First-principles data

Fr2PtH2 in I4/mmm, no. 139, Pd dopant on a Pt site, 1 in 5 by PET-MAD-S 1.6+D3(BJ) (machine-learned potential) => substitution energy 0.50 eV
Au7Ag5 in C2/m, no. 12, Pb dopant on an Ag site (next to 5 Ag and 7 Au), 1 in 15 by GGA-PBEsol => substitution energy 0.57 eV
Sc4Ir2PdZn in R-3m, no. 166, Ga dopant on a Zn site, 1 in 4 by PET-OMAD-S (machine-learned potential) => substitution energy -0.23 eV
CdSnS2 in P4/mmm, Ga substituting for Sn, 1 in 8 by SevenNet-l3i5 (machine-learned potential) (remark: doubtful: it includes the strain energy of another functional's geometry) => substitution energy 0.09 eV